PBEsol on rescaled r2SCAN geometries (VASP) run on Al3Sc (Pm-3m), Al vacancy at the antiphase boundary on (111), with a shift of 1/2[1-10] (remark: not checked against measurements) finished: segregation energy (on the site nearest the fault plane, negative if bound) = 0.288 eV, segregation energy (on the lowest site near the fault, negative if bound) = -0.259 eV
ωB97M-V//ωB97X-D3(BJ) run on dissociative electron attachment to gas-phase SiF2(SH) yielding SiF(SH)⁻ + F (remark: not checked against measurements) finished: thermochemical threshold energy at 0 K = 3.96 eV
RPBE run on θ-copper dialuminide, Nb_Cu (remark: not checked against measurements) finished: lowest principal value of the elastic dipole (positive if it expands the crystal) = 7.9 eV, middle principal value of the elastic dipole (positive if it expands the crystal) = 7.9 eV, highest principal value of the elastic dipole (positive if it expands the crystal) = 9.1 eV
r2SCAN+rVV10 run on a shorted capacitor of wurtzite AlN (0001) between Ni(111) electrodes, 8 cation planes thick, fcc Ni strained to fit the film, abrupt single-domain model, at the interface that the polarization points away from (remark: not checked against measurements) finished: areal density of contacts from the film's N to the electrode's Ni = 21.0 per nm², shortest length of contacts from the film's N to the electrode's Ni = 1.93 Å, mean length of contacts from the film's N to the electrode's Ni = 2.13 Å, areal density of contacts from the film's Al to the electrode's Ni = 18.0 per nm², shortest length of contacts from the film's Al to the electrode's Ni = 2.61 Å, mean length of contacts from the film's Al to the electrode's Ni = 2.70 Å
r2SCAN ΔSCF on r2SCAN+rVV10 geometries run on clean (0001) surface of cobalt, surface Co atom (bonded to 9 Co, and to Ga of the adsorbate; level with the adsorbate-free surface's top heavy atom; one of 3 alike) beside reacted GaMe3 (split into CH3Ga (on Co) and 2 × CH3 (on Co)), surface coverage 1.19 nm⁻² (remark: its lab check passed, but had no case like this; other products may be lower; about the mean of a spin-split line) finished: core-level Co 2p3/2 binding-energy shift (relative to the substrate's own line) = -0.06 eV, initial-state part of the Co 2p3/2 shift (relative to the substrate's own line) = -0.10 eV, final-state (screening) part of the Co 2p3/2 shift (relative to the substrate's own line) = 0.04 eV
RPBE//rev-vdW-DF2 run on TiSi (Pnma), (111) surface, outer planes as cut: Si/Ti/Si/Ti at depths of 0.0/0.6/0.8/1.0 Å, axes: 6.5 × 3.6 × 5.0 Å (remark: not checked against measurements) finished: work function = 4.29 eV
transition-state theory on r2SCAN+rVV10 run on bare molybdenum(110), TaCl5 adsorbed on a full inhibitor layer of aniline (bound by aniline → C6H6N* + ½ H2; 2.6 per nm²), A = 1.54 nm² per cell (remark: not checked against measurements; with estimated vibrations) finished: Arrhenius activation energy of molecular desorption (400 °C) = 0.96 eV, log10 of the prefactor of molecular desorption in s⁻¹ (400 °C) = 17.6, log10 of the rate constant of molecular desorption in s⁻¹ (250 °C) = 8.4, log10 of the rate constant of molecular desorption in s⁻¹ (400 °C) = 10.5, log10 of the rate constant of molecular desorption in s⁻¹ (550 °C) = 11.8
r2SCAN on HSE06 geometries run on cubic gallium arsenide, (V_Ga + H_i) complex, charge -1, spin 1/2, about Cs symmetry, nucleus: Ga with 4 As at 2.43 to 2.48 Å, 2.43 Å from the atom with the most spin, mean of 2 alike (remark: probably depends on the cell's size) finished: net spin on the atom (in its Voronoi cell) = 0.006 electrons